DFT results

[DFT (r2SCAN)] LaNiC2 (space group Amm2), (100) surface, no spin: workfunction = 2.47 eV
[DFT (r2SCAN)] CuB3SeS3 (space group Immm): mass per unit volume = 3.82 g/cm^3, energy above the convex hull of competing phases = 80 meV/atom, atomisation energy per atom = 4.56 eV per atom
[r²SCAN, harmonic] ordered Ta0.5Nb0.5Ni3 (space group #123): r2SCAN frequency of the lowest optical mode at Γ (negative values denote imaginary frequencies) = 123 1/cm, r2SCAN maximum zone-center phonon frequency without the nonanalytic correction = 256 1/cm, minimum r2SCAN phonon frequency at cell-doubling zone-boundary points (negative if imaginary) = 68 1/cm, wavenumber of the largest imaginary mode at the r²SCAN level (written as negative, 0 if absent) = 0 1/cm, highest phonon frequency calculated with r2SCAN = 267 1/cm, average phonon frequency (r2SCAN) = 190 1/cm
[DFT (r2SCAN)] KTaSb2O6 (space group #7): formation energy per atom = -2.04 eV per atom